Calculations on Sr2SnZrS2O4 (space group I4/m) with LDA (remark: doubtful) yield a directionally averaged hole effective mass (harmonic mean) of 1.315 m0.
Calculations on Zn2SeTe (space group P3m1) with Stillinger-Weber (force field) yield an isotropic shear modulus μ (Hill approximation) of 32.74 GPa, an aggregate Young's modulus Y (VRH) of 86.18 GPa, an elastic modulus C$_{11}$ of 132.4 GPa, an elastic modulus C$_{12}$ of 63.33 GPa, an elastic modulus C$_{13}$ of 49.16 GPa and an elastic modulus C$_{33}$ of 118.8 GPa.